Calculated properties

| formula | theory | shortest P-Al distance (adsorbate P, surface Al) [Å] | shortest F-Al distance (adsorbate F, surface Al) [Å] | longest F-P bond length in the adsorbate [Å] |
|---|---|---|---|---|
| PF<sub>3</sub>/NiAl(100) (Al-terminated) | rev-vdW-DF2 | 2.62 | 1.80 | 2.04 |